Simulation summary

r²SCAN with spin–orbit coupling + Boltzmann transport with a constant mean free path run on NaLi5Sn4 (R3m, no. 160), at the r2SCAN equilibrium geometry (remark: the same calculation in r2SCAN missed its lab check) finished: ordinary Hall coefficient for B ∥ a and ωcτ ≪ 1 at 295 K (RH < 0 for electrons) = -12.5 ×10⁻¹⁰ m³/C, 295 K low-field ordinary Hall coefficient (B along c, electrons negative, holes positive) = -4.33 ×10⁻¹⁰ m³/C, ordinary ⟨RH⟩ (295 K, B → 0, orientation average) = -9.80 ×10⁻¹⁰ m³/C
PBEsol (partly with r²SCAN force constants) + T-matrix and Boltzmann transport run on zinc-blende InP (F-43m), As on In's site, neutral, 1e20 defects/cm³ (remark: the same calculation in r2SCAN missed its lab check; from a small supercell, whose images affect the defect strongly) finished: drop in κ_lat at room temperature = 71 %, thermal resistivity increment ΔW (300 K) = 47 m K/kW
a collision-limit estimate on ωB97M(2)//PBE0-D3(BJ) run on gas-phase reaction BFCl2 → BFCl + Cl (remark: not checked against measurements) finished: log10(k∞,max/s⁻¹) at 200 °C = -38.4, log10(k∞,max/s⁻¹) at 300 °C = -28.7, log10(k∞,max/s⁻¹) at 400 °C = -21.9
r²SCAN on PBEsol geometries run on molybdenum (Mo) (Im-3m, no. 229), random distribution of interstitial carbon, defect-to-lattice-site ratio 6.0:100 finished: approximate percentage of the projected density of states at EF on Mo atoms = 99 %, approximate percentage of the projected density of states at EF on C atoms = 1 %
harmonic transition-state theory on r²SCAN+rVV10//rev-vdW-DF2 run on reaction Cu(cod)* → Cu* + cod* on Cu(111), cod: 1,5-cyclooctadiene (remark: the same calculation in rev-vdW-DF2 missed its lab check on barriers) finished: base-10 logarithm of the forward reaction rate constant in s⁻¹ at 200 °C = 2.4, base-10 logarithm of the forward reaction rate constant in s⁻¹ at 300 °C = 4.3, base-10 logarithm of the forward reaction rate constant in s⁻¹ at 400 °C = 5.6, log10(k_rev/s⁻¹) at 300 °C, per site at unit coverages = 11.8
r²SCAN molecular dynamics run on silicon (100) (clean p(2×2) asymmetric-dimer starting surface, HF uptake 0.8 nm⁻²), recoil ejection of SiF from the surface, 8.317 eV of recoil energy imparted along the outward normal to the entire SiF moiety, attached via 3 Si–Si bonds with its Si lying 1.49 Å beneath the topmost atom, 1.18 nm² simulation cell, 0 K, single run finished: force on the SiF group directed back towards the surface at 103.3 fs = 0.72 eV/Å, force on the SiF group directed back towards the surface at 130.3 fs = 0.41 eV/Å, force on the SiF group directed back towards the surface at 161.8 fs = 0.21 eV/Å
LAK on r²SCAN geometries run on a-InGaZnO4 model prepared by cooling at 3 K/ps, In atom (bonded to 5 O at 2.06 to 2.26 Å) (the lower in coupling of 2 such), no defects, quench #1 (remark: such values missed their lab check, which had only other elements; a learned potential made the glass) finished: ¹¹⁵In NQCC (C_Q) = 46 MHz
PBE0-D3(BJ)/SMD//B3LYP-D4 run on the aqueous cleavage of the Ti-O bond of Ti(OH)2F-OTi(OH)3 (a cluster model of TiO2) by HCl, 3 further explicit waters, etchant at 1 mol/L, its parts already together, a path on which the metal first binds the new group (remark: this method missed its lab check; the metal has fewer neighbors than in many solids, so may react far more easily than its film; the metal may hold too few waters; ωB97M-V's barriers on metals are below measured ones; forms with a further bridge, which can be much lower, were left out) finished: ΔG‡ at 25 °C (maximum rise in G from the reactants or any prior minimum) = 33.8 kJ/mol, log10 k (Eyring, per bond, k in s⁻¹, 25 °C, 1 M preassociated etchant) = 6.9
r²SCAN+rVV10 on rev-vdW-DF2 geometries run on bare wurtzite ZnO(10-10), ordered monolayer of the thiol C4H10S (R-SH → RS* + H*, R = butyl, H* on a surface anion), Γ = 3.98 molecules nm⁻², 2/cell (remark: this kind of calculation missed its lab check; such changes were mostly too negative) finished: work function shift ΔΦ on coating (vacuum-level step, excluding band bending) = -0.60 eV
r2SCAN run on interstitial N at the coincidence interface of RuAl(110) with Ti(0001), one solute atom per 1.26 nm², matched at 10:18 surface cells, rotated by 5.3°, Ti strained by -2.2% and -4.2% (remark: not checked against measurements; an idealized interface, with no sites tried inside the Ti; the conductor would break within itself first) finished: interstitial-solute segregation energy to the RuAl fracture surface from bulk RuAl (negative for favorable segregation) = -1.39 eV
rev-vdW-DF2 run on W-site Zr in free-standing 2H-WSe2 single layer (remark: a lower bound, as the guest's own compounds aren't counted; not checked against measurements) finished: W-rich formation energy for charge state q = 0, with zirconium supplied from its hcp metal = -0.92 eV, Se-rich formation energy for charge state q = 0, with zirconium supplied from its hcp metal = -2.40 eV
r²SCAN+rVV10 run on a free-standing (100) film of 12 cation layers cut from polar orthorhombic (Pmn21) HfO2, indexed on a 3.4 × 5.1 × 3.8 Å cell, bare (remark: not checked against measurements) finished: mean effective coordination number CN_eff for cation plane 1 from the top surface and its counterpart from the bottom surface = 4.9, mean effective coordination number CN_eff for cation plane 2 from the top surface and its counterpart from the bottom surface = 6.4, mean effective coordination number CN_eff for cation plane 3 from the top surface and its counterpart from the bottom surface = 6.6, mean effective coordination number CN_eff for cation plane 4 from the top surface and its counterpart from the bottom surface = 6.7, mean effective coordination number CN_eff for cation plane 5 from the top surface and its counterpart from the bottom surface = 6.7, mean effective coordination number CN_eff for cation plane 6 from the top surface and its counterpart from the bottom surface = 6.7
r²SCAN on r²SCAN+rVV10 geometries run on a free-standing (100) film of 10 cation layers cut from brookite (Pbca) TiO2, indexed on a 9.2 × 5.4 × 5.1 Å cell, bare (remark: not checked against measurements; these methods wrongly put other TiO2 phases below rutile) finished: energy relative to bulk rutile (P42/mnm) = 172.0 meV per cation, E_rel of the parent bulk (ref. bulk rutile, P42/mnm) = -28.7 meV per cation
PBE0-D3(BJ) run on gaseous TiCl3(dmae), dmae: 2-dimethylaminoethoxo finished: minimum Ti-Cl distance from the central atom to a ligand = 2.214 Å, d_max(Ti-Cl), center to ligand = 2.235 Å, central-atom-to-ligand Ti-O distance = 1.784 Å, central-atom-to-ligand Ti-N distance = 2.407 Å, partial charge on the central Ti from IAO population analysis = 1.29 e, q_Bader(Ti), central atom = 2.16 e
r²SCAN on HSE06 geometries run on α-quartz silica (P3221, no. 154), (F_O + Mg_Si) complex, charge 0, spin 1/2, about C1 symmetry, nucleus: Si with 4 O at 1.59 to 1.67 Å, 1.67 Å from the atom with the most spin (remark: HSE06, which gave the structure, may spread the hole too far; the isotropic part lacks core polarization) finished: Fermi-contact hyperfine coupling a for silicon-29 = 30.3 MHz, silicon-29 dipolar hyperfine coupling constant (A∥ − A_iso)/2 = -0.58 MHz
ωB97M-V//ωB97X-D3(BJ) run on gas-phase dissociative ionization e⁻ + Ru(allyl)I(CO)3 → RuI(CO)3⁺ + allyl + 2 e⁻ (remark: not checked against measurements) finished: thermochemical onset at 0 K = 10.47 eV
LDA run on anatase cell of 16 TiO2 units with aluminum replacing 1 of the titanium atoms and 1 Li in the interstices, most stable of the configurations tested, unstressed C2 structure, axes as in ideal anatase with a ≤ b, single-domain constant-strain values at 0 K (remark: the same calculation in r2SCAN+rVV10 missed its lab check) finished: avg. static dielectric constant κ = 42.4, static dielectric constant along a = 49.7, static dielectric constant along b = 49.7, static dielectric constant along c = 27.8
r2SCAN run on alpha-tin monoxide (P4/nmm, no. 129), (V_O + V_O) complex, net charge +2 e (remark: such values missed their lab check) finished: initial-state O 1s core-level binding-energy shift relative to the perfect crystal, averaged over 4 atoms 2.9 Å from the defect center = 0.60 eV, O 1s binding energy shift relative to defect-free bulk in the initial-state approximation (single atom 3.7 Å from the defect centre) = 0.44 eV, O 1s binding energy shift relative to defect-free bulk in the initial-state approximation (single atom 3.8 Å from the defect centre) = 0.44 eV, initial-state O 1s core-level binding-energy shift relative to the perfect crystal, averaged over 2 atoms 4.9 Å from the defect center = 0.47 eV, initial-state O 1s core-level binding-energy shift relative to the perfect crystal, averaged over 2 atoms 5.0 Å from the defect center = 0.52 eV
optB88-vdW//rev-vdW-DF2 run on cyclo[CH(SiH3)CHCHCHCH](ads) → C5H5(ads) + SiH3(ads) over Si-terminated CoSi2 (111) (remark: the same calculation in rev-vdW-DF2 missed its lab check) finished: activation barrier relative to the adsorbed reactant = 1.13 eV, transition-state energy relative to the gas-phase reactant = 0.32 eV
PBEsol run on polar orthorhombic Hf0.5Zr0.5O2 (space group Pca2₁), in-plane lattice fixed to the polar phase's (001) plane at -3% biaxial strain, most stable orientation of this phase, one Hf16Zr16O64 special quasirandom structure (remark: not checked against measurements) finished: minimum pseudocubic lattice parameter = 4.883 Å, second-longest pseudocubic lattice parameter = 5.085 Å, largest of the three pseudocubic cell lengths = 5.297 Å
rev-vdW-DF2 run on N in place of one Ni atom in the top plane of the ferromagnetic Ni(111) surface, N moves off-site on relaxation (remark: this method missed its lab check on pure metals; metastable, as the impurity lies lower away from the site) finished: substitution energy of N for Ni (N referenced to gas-phase NH3 minus 3/2 H2, Ni to ferromagnetic bulk Ni) = 1.75 eV, ΔE_seg (this site minus the equivalent site at 4.0 Å depth) = -0.87 eV
PBEsol on r²SCAN geometries run on extra Ru atom in borophosphosilicate glass with 3 B and 2 P per 14 Si, net charge +3, Fermi energy at midgap, cell average over ground-state sites (remark: not checked against measurements; the glass is a bond-switching model) finished: solution energy referenced to bulk Ru = 9.45 eV, solution energy referenced to the isolated Ru atom = 1.69 eV
HSE06 on r²SCAN geometries run on single interstitial Zn atom in a-InGaZnO4, +2 charge state, average over supercells (remark: not checked against measurements; a learned potential made the glass; a lower path may be missing) finished: Em (10 Å, from lowest-energy site) = 2.01 eV
r²SCAN+rVV10 run on interstitial F at the coincidence interface of C54 TiSi2(001) with two sheets of graphene, one solute atom per 0.59 nm², matched at 1:4 surface cells, rotated by 0.1°, graphene strained by -2.8% and -3.4%, with a the shortest axis and c the longest (remark: the same calculation in r2SCAN missed its lab check; an idealized interface, with no sites tried inside the graphene) finished: change in Griffith work of interfacial separation per solute atom (Rice-Wang, negative if embrittling), solute on the TiSi2 fracture surface = -0.85 eV, areal change in work of separation caused by the solute (negative if embrittling), solute on the TiSi2 fracture surface = -0.23 J m-2